YPd3AuB in P-31m, neutral Pd-on-Y antisite (18-fold site), 36-atom cell, from the pure elements / r²SCAN / formation energy E_f 2.40 eV
Ge2TaTi2 in P4/mbm, neutral tantalum vacancy defect (VTa), 30-atom cell, from the pure elements / GGA-PBEsol / formation energy E_f 2.95 eV
Cd2MgO5Zn2 in I-4m2, neutral lithium interstitial defect (Li_i), 50-atom cell, from the pure elements / r²SCAN / formation energy E_f -1.27 eV
TiMoAl6 in P4/mmm, neutral Ti vacancy, 32-atom cell, from the pure elements / LDA (remark: doubtful: it includes the strain energy of another functional's geometry) / formation energy E_f 3.02 eV
BiP2Te3Y6 in P-1, neutral hydrogen interstitial defect (H_i), 36-atom cell, from the pure elements / r²SCAN+SOC (remark: doubtful: it includes the strain energy of another functional's geometry) / formation energy E_f 0.07 eV
As3Ga2In in P-4m2, neutral native gallium interstitial (Ga_i), 24-atom cell, from the pure elements / HSE (remark: doubtful: it includes the strain energy of another functional's geometry) / formation energy E_f 2.98 eV
ordered Ge0.5Si6.5C in Cm, neutral carbon-on-silicon antisite (CSi) (site 6 of 10), 32-atom cell, from the pure elements / SCAN+rVV10 (remark: doubtful: it includes the strain energy of another functional's geometry) / formation energy E_f 1.22 eV
Se5TeZn6 in Cm, neutral zinc vacancy defect (VZn) (site 5 of 6), 36-atom cell, from the pure elements / PET-OMat-S (machine-learned potential) / formation energy E_f 2.66 eV